compound  symmetry  theory  remark  enthalpy of formation [eV atom⁻¹]  experiment
NbWTe₄  P-6m2  DFT (PBEsol)  doubtful: it includes the strain energy of another functional's geometry  -0.27  -
HfTaSi₂  Pmmm  DFT (PBEsol)  -  -0.40  -
TlNiO₃ (thallium nickelate)  Pnma  PBE+U  -  -0.97  -
Ba₃WO₆ (tribarium tungstate)  R-3  DFT (r2SCAN)  -  -2.91  -
Co₃PtNi₈  C2/m  DFT (PBE)  doubtful: it includes the strain energy of another functional's geometry  0.01  -
ordered Ti₀.₅Zr₀.₅O₂  P2₁/m  DFT (r2SCAN)  doubtful: it includes the strain energy of another functional's geometry  -3.52  ZrTiO4 (Pbcn): formation enthalpy = -2024.1 kJ/mol (298 K)
Ta₂N₂PF  Pc  SevenNet-0 (machine-learned potential)  doubtful: it includes the strain energy of another functional's geometry  -1.22  -
LiTiO₃  P4mm  MACE-MPA-0 (machine-learned potential)  -  -2.40  -